Cs3SnPS7 (space group P-1)
functional: r2SCAN+rVV10
computed minimum direct band gap with spin-orbit coupling: 2.52 eV

trigonal Ba3PbTa2O9 (space group No. 164)
functional: r²SCAN
computed minimum direct band gap with spin-orbit coupling: 2.86 eV

hexagonal LiAcRuH6 (space group No. 187)
functional: r²SCAN
computed minimum direct band gap with spin-orbit coupling: 0.48 eV

rhombohedral Sn3(AsO4)F3 (space group No. 146)
functional: r²SCAN
computed minimum direct band gap with spin-orbit coupling: 4.01 eV

cubic K2CeUO6 (space group No. 225)
functional: r²SCAN
computed minimum direct band gap with spin-orbit coupling: 1.71 eV

cubic K2Pt (space group No. 225)
functional: r²SCAN
computed minimum direct band gap with spin-orbit coupling: 1.20 eV

monoclinic C7H5Cl6OSb (space group No. 11)
functional: r2SCAN+rVV10
computed minimum direct band gap with spin-orbit coupling: 2.15 eV

rhombohedral Cs5TlPb8 (space group No. 166)
functional: r²SCAN
computed minimum direct band gap with spin-orbit coupling: 0.68 eV

rhombohedral Y2MgHfO6 (space group No. 146)
functional: r²SCAN
computed minimum direct band gap with spin-orbit coupling: 5.39 eV

δ-CsPbI3 (space group Pnma)
functional: r2SCAN+rVV10
computed minimum direct band gap with spin-orbit coupling: 2.17 eV

hexagonal AuAlS2 (space group No. 194)
functional: r²SCAN
computed minimum direct band gap with spin-orbit coupling: 2.03 eV

monoclinic KTl2YF6 (space group No. 14)
functional: r²SCAN
computed minimum direct band gap with spin-orbit coupling: 4.77 eV

LiBiGe3Te5 (space group R3m)
functional: r2SCAN+rVV10
computed minimum direct band gap with spin-orbit coupling: 0.34 eV

rhombohedral K2Cd(TeO3)2 (space group No. 166)
functional: r²SCAN
computed minimum direct band gap with spin-orbit coupling: 3.98 eV

rhombohedral AcI2F (space group No. 160)
functional: r2SCAN+rVV10
computed minimum direct band gap with spin-orbit coupling: 3.47 eV

triclinic La2Te5O13 (space group No. 2)
functional: r2SCAN+rVV10
computed minimum direct band gap with spin-orbit coupling: 3.54 eV

monoclinic SrTeF6 (space group No. 12)
functional: r²SCAN
computed minimum direct band gap with spin-orbit coupling: 3.88 eV

alpha-PtO2 (space group No. 186)
functional: r2SCAN+rVV10
computed minimum direct band gap with spin-orbit coupling: 2.16 eV

cubic Cs2AgScI6 (space group No. 225)
functional: r2SCAN+rVV10
computed minimum direct band gap with spin-orbit coupling: 2.34 eV

monoclinic NbOIBr2 (space group No. 5)
functional: r2SCAN+rVV10
computed minimum direct band gap with spin-orbit coupling: 1.34 eV

tetragonal CeHfGe2O8 (space group No. 119)
functional: r²SCAN
computed minimum direct band gap with spin-orbit coupling: 2.17 eV

monoclinic Rb3Sr2PaS6 (space group No. 12)
functional: r2SCAN+rVV10
computed minimum direct band gap with spin-orbit coupling: 2.26 eV

orthorhombic CaBi2O(BO3)2 (space group No. 62)
functional: r2SCAN+rVV10
computed minimum direct band gap with spin-orbit coupling: 3.19 eV

triclinic C18H18AuN6NaO2S6 (space group No. 2)
functional: r2SCAN+rVV10
computed minimum direct band gap with spin-orbit coupling: 1.56 eV